Crystal; Symmetry; Functional; Lowest optical phonon at the zone centre (negative if imaginary) [cm⁻¹]
rhombohedral CuMn2NbO6; R3; PBEsol; 66.94
SrCaTeO5; Cm; PBEsol; 110.1
trigonal AlNi4Ti2Zn; P-3m1; HSE06; 89.88
orthorhombic MoN5Nb3Zr; Imm2; PET-OMat-S (machine-learned potential); -170.5
Hf4Ta4MnFe7; P-43m; SevenNet-l3i5 (machine-learned potential); 52.83
PbCaFeN2; C2/m; PET-OMat-S (machine-learned potential); 50.86
monoclinic HfSe8Si3; C2/m; SevenNet-l3i5 (machine-learned potential); -107.6
tetragonal BiK2Mg2Sb; P4mm; PBEsol; 64.86
hexagonal CuLaP; P6_3/mmc; PET-OMAD-S (machine-learned potential); 105.5
Ga2TeSe; P63mc; HSE06+D3; 15.32
rhombohedral NiO3Pt; R-3; MACE-MPA-0 (machine-learned potential); 147.3
tetragonal GeMn2W; P4/mmm; rSCAN; 125.3
ZnAl4As4Te; R3m; PBEsol; 38.05
cubic GaNi2S4; Fd-3m; MACE-MPA-0 (machine-learned potential); 93.34
orthorhombic CsInTe; Cmcm; PET-OMat-S (machine-learned potential); 33.77
Cr4N3; I4/mmm; SevenNet-0 (machine-learned potential); 103.4